{"compound": "monoclinic ZrO2(-111) hydroxylated to 4.5 bridged OH groups/nm²", "system": "surface Zr atom (bonded to 6 O, and to O of the adsorbate; 1.7 Å below the adsorbate-free surface's top heavy atom) beside intact adsorbed BuOH, coverage 0.75 × 10¹⁴ cm⁻²", "method": "PBEsol ΔSCF on r2SCAN+rVV10 geometries", "remark": "its lab check passed, but had no case like this; its calibration, in a metal, may not carry over; a bond of the surface opens; less sure for a transition metal in a compound", "Zr 3d5/2 BE (vs. E_vac of the adsorbate-free surface, one-point calibration to experiment) [eV]": 185.82}